First-principles data

SnGeSi4 in Imm2 | DFT (PBEsol) | formation energy per atom: 0.09 eV per atom
tetragonal Pb₄Zr₂TiSnO₁₂ in I4mm, No. 107 | DFT (PBEsol) | formation energy per atom: -2.24 eV per atom
NaLi3Ga4S8 in P-4 | DFT (PBEsol) | formation energy per atom: -1.00 eV per atom
rhombohedral AgCu₃O₂ in R-3m, No. 166 | DFT (LDA) (remark: doubtful: it includes the strain energy of another functional's geometry) | formation energy per atom: -0.38 eV per atom
orthorhombic LiIr₃ in Imm2, No. 44 | optB88-vdW (remark: doubtful: it includes the strain energy of another functional's geometry) | formation energy per atom: -0.17 eV per atom
tetragonal RuNiAl₂ in P4/mmm, No. 123 | DFT (PBE) | formation energy per atom: -0.68 eV per atom
orthorhombic SrMgHfTiO₆ in Pmmm, No. 47 | DFT (PBEsol) | formation energy per atom: -3.01 eV per atom
IrRuRh3NiAl6 in Fmmm | DFT (r2SCAN) | formation energy per atom: -1.01 eV per atom
Sn3PbS4 in Pm-3m | PET-OMat-S (machine-learned potential) | formation energy per atom: -0.45 eV per atom
cubic BeNi in Pm-3m, No. 221 | r2SCAN+rVV10 | formation energy per atom: -0.46 eV per atom
tetragonal Pb₅S₂Se₃ in I4/mmm, No. 139 | DFT (PBE) (remark: doubtful: it includes the strain energy of another functional's geometry) | formation energy per atom: -0.55 eV per atom
orthorhombic LaYSc₂O₆ in Pmn2₁, No. 31 | SevenNet-0 (machine-learned potential) | formation energy per atom: -3.57 eV per atom
tetragonal MnCo₂Pd in P4mm, No. 99 | revPBE (remark: doubtful: it includes the strain energy of another functional's geometry) | formation energy per atom: 0.00 eV per atom
orthorhombic Cs₂Pb₂Cl₃Br₃ in Amm2, No. 38 | PW91 | formation energy per atom: -1.75 eV per atom
PtPd3Ge2Si2 in Pm | DFT (PBEsol) | formation energy per atom: -0.57 eV per atom
monoclinic Zr₅C₂N₃ in C2/m, No. 12 | DFT (PBE) (remark: doubtful: it includes the strain energy of another functional's geometry) | formation energy per atom: -1.52 eV per atom
Cs8BaPbBr12 in R-3 | revPBE (remark: doubtful: it includes the strain energy of another functional's geometry) | formation energy per atom: -1.78 eV per atom
trigonal SnC₃Si₁₂ in P3m1, No. 156 | DFT (PBEsol) | formation energy per atom: 0.29 eV per atom
tetragonal zirconium monosulfide in P4/nmm, No. 129 | PET-OMAD-S (machine-learned potential) | formation energy per atom: -1.63 eV per atom
orthorhombic gadolinium scandium oxide | DFT (r2SCAN) (remark: doubtful: it includes the strain energy of another functional's geometry) | formation energy per atom: -3.81 eV per atom
cubic palladium diselenide in Pa-3, No. 205 | DFT (r2SCAN) | formation energy per atom: -0.29 eV per atom
rhombohedral CuAl₂S₄ in R3m, No. 160 | vdW-DF-cx | formation energy per atom: -0.88 eV per atom
monoclinic carborundum in Cm, No. 8 | RPBE (remark: doubtful: it includes the strain energy of another functional's geometry) | formation energy per atom: 0.61 eV per atom; vs lab value: SiC (phase not stated): formation enthalpy -65.3 kJ/mol (298 K)
ZrO2 in P42/nmc | DFT (r2SCAN) (remark: doubtful: it includes the strain energy of another functional's geometry) | formation energy per atom: -3.78 eV per atom; vs lab value: ZrO2 (α, monoclinic, P21/c): formation enthalpy -263.04 kcal/mol (single crystal, 298.15 K)